DFT results

Tl2GaF8 (#12) / r2SCAN / states at the Fermi level 0.11 per eV per atom
Ba2CeThS6 (#14) / r²SCAN+rVV10 / nearest neighbours (Ce–S) 2.70 Å / nearest neighbours (Th–S) 2.75 Å / nearest neighbours (Ba–S) 3.14 Å
RbCoAsO4 (#148) / HSE06 / calculated band gap 3.77 eV
Ba3AuBi3 (Imm2) / r²SCAN+rVV10 / reflectance (450 nm) 42 % / reflectance (550 nm) 42 % / reflectance (633 nm) 45 % / reflectance (650 nm) 46 %
C6H2O2N2Cl2 (P-1) / r²SCAN+rVV10 shifted to the HSE06 gap / calculated onset above band gap 0.06 eV / onset of direct absorption at 10 per μm 2.61 eV / direct absorption at 589 nm 0.00 per μm / efficiency of an ideal solar cell 0.5 μm thick by direct absorption 9.4 %
Ca3InP3 (Pnma) / r2SCAN / field gradient Vzz (In) -2.28 ×10²¹ V/m² / field gradient's asymmetry (In) 0.60 / quadrupole coupling size (In) 42.6 MHz / highest NQR line (In) 6.89 MHz
Be2(BO3)(OH) (#61) / r2SCAN / r2SCAN gap without the coupling 6.54 eV
AcSI (#166) / r²SCAN+rVV10 / mean Bader basin volume (Ac) 25.9 Å³ / mean Bader basin volume (S) 32.7 Å³ / mean Bader basin volume (I) 54.6 Å³